Computed values

We ran DFT-PBEsol on CdCoSeTe in Cm, no. 8 and found that its mean bond length between the Co site and its 4 nearest neighbours is 2.450 Å.

We ran DFT-PBEsol on Mg$_2$Cd$_3$Co$_3$O$_8$ in Pm, no. 6 (remark: not the ground state) and found that its mean bond length between the Co site and its 4 nearest neighbours is 1.956 Å.

When CoZnAsCl in Cm, no. 8 is calculated with PBE+D3(BJ) (remark: not the ground state), the mean bond length between the Co site and its 4 nearest neighbours is 2.365 Å.

When SrYCo$_4$C$_4$ in F222, no. 22 (lattice parameters set to SrYIr$_4$C$_4$ values) is calculated with DFT-PBEsol, the mean bond length between the Co site and its 4 nearest neighbours is 2.054 Å.